At the DFT-PBEsol level, tetragonal CsF₄Fe (P4/nmm) (remark: not the ground state) shows a maximum local spin moment of 4.175 μ_B. According to DFT-PBEsol, a neutral silicon monovacancy in orthorhombic Mg₂N₄SiSn (P222₁) (32 atoms/cell) has a maximum local spin moment of 0.650 μ_B. At the DFT-PBEsol level, RbEuAsS3 (P21/c) shows a maximum local spin moment of 6.776 μ_B. At the r2SCAN+rVV10 level, SrTiF5 (C2/c) shows a maximum local spin moment of 0.757 μ_B.